DFT results

Calculations on Hg substituting for Ga (next to 4 Au and 8 Rh) in MnRh4AuGa2 (P4/mmm) (1 in 8) with GGA-PBEsol yield a substitution energy of 1.37 eV.

Calculations on CaGe2 (P-3m1) with LDA yield a density of states within about 0.4 eV of the Fermi level of 0.225 states/eV per atom.

Calculations on a Te-for-Sb substitution in ordered YAs0.75Sb0.25 (Cmmm) (1 of 4 replaced) with r²SCAN yield a lattice constant a of 8.384 Å, a lattice constant b of 11.84 Å, a lattice constant c of 4.180 Å, a mean distance from the doped site to its 6 nearest neighbours of 3.067 Å and a change in volume per atom of -0.158 %.

With rSCAN, we obtain for Na2Ba6PN (P-3m1) a density of states within about 0.4 eV of the Fermi level of 0.868 states/eV per atom.

Calculations on a Mg-for-In substitution in Cs2RbInI4 (P2/m) (1 of 4 replaced) with GGA-PBEsol yield a substitution energy of 0.64 eV.

With GGA-PBEsol, we obtain for a neutral Pt-site vacancy (site 1 of 5) in Pt9NiSi5 (I-4m2) (30-atom supercell, elemental reference states) a defect formation energy of 1.64 eV.

Calculations on a N-for-O substitution in BaIn2O4 (I41/amd) (1 of 16 replaced) with mBEEF (remark: doubtful: it includes the strain energy of another functional's geometry) yield a substitution energy of 4.84 eV.

Calculations on Bi2InS4I (C2/m) with GGA-PBEsol yield a lowest optical phonon at the zone centre (negative if imaginary) of 33.87 cm⁻¹.

Calculations on a Ni-for-Al substitution in Ti4AlC3 (P63/mmc) (with 16.7% nickel) with r²SCAN yield a density of states within about 0.4 eV of the Fermi level of 0.328 states/eV per atom.

Calculations on a neutral Zr-on-Hf antisite in HfZrSnN (P-6m2) (32-atom cell, from the pure elements) with SG4 (remark: doubtful: it includes the strain energy of another functional's geometry) yield a defect formation energy of -0.22 eV.

Calculations on the (10-11) surface of Ir3Zn2 (R-3m) (7.1 Å thick layer) with GGA-PBEsol yield a surface energy of 2.47 J/m2.

With PBEsol+DMFT, we obtain for Ir substituting for Pt (next to 3 Pd and 9 Pt) in Pt6Pd2Cu (P-6m2) (16.7% Ir) a largest lasting moment of a d shell in the paramagnet of 0.085 μB and a largest instantaneous moment of a d shell of 0.764 μB.

Calculations on Ga substituting for In in Mg2AgInTe4 (I-42m) (1 in 4) with GGA-PBEsol yield a substitution energy of 0.06 eV.

With GGA-PBEsol, we obtain for a neutral Co antisite on the Y site (next to 8 Ni) in Y3CoNi2 (P4/mmm) (supercell of 24 atoms) a mean outward shift of the defect site's first shell of neighbours of -0.394 Å and a largest shift of a host atom of 0.394 Å.

Calculations on the (101) surface of Zr4GaSi (P4/mcc) (8.3 Å thick layer) with HSE yield a work function of 3.44 eV.

With PET-OMat-S (machine-learned potential), we obtain for VCrFe (P4/nmm) an energy of formation of -0.10 eV/atom.